With PBEsol, we obtain for CrMoN2 (R-3m) (remark: not the ground state) a density ρ of 7.902 g/cm^3, an average nearest-neighbor distance of 2.070 Å, a cell length a of 2.926 Å, a length of lattice vector c of 14.96 Å and an average nearest-neighbor distance at the 6-coordinate Mo site of 2.164 Å.

Calculations on cubic tricesium hexafluoroaluminate (uniaxial strain ∥ [110]: -0.5%) with PBEsol yield a density ρ of 4.578 g/cm^3, an average nearest-neighbor distance of 2.212 Å, a shortest Cs nearest-neighbour distance of 2.781 Å, a distance from cesium to the furthest atom in its first coordination sphere of 3.311 Å and a strain averaged over the two transverse directions of 0.219 %.

Calculations on Co2AuIn2 (P3m1) with PBEsol yield a density ρ of 10.94 g/cm^3, an average nearest-neighbor distance of 2.548 Å, a cell length a of 4.277 Å, a length of lattice vector c of 5.218 Å and an average nearest-neighbor distance at the 11-coordinate Co site of 2.692 Å.

With PBE, we obtain for InGaPSb (Pmm2) a density ρ of 4.984 g/cm^3, an average nearest-neighbor distance of 2.598 Å, a cell length a of 4.275 Å, a length of lattice vector b of 4.313 Å, a length of lattice vector c of 12.19 Å and an average nearest-neighbor distance at the 4-coordinate P site of 2.515 Å.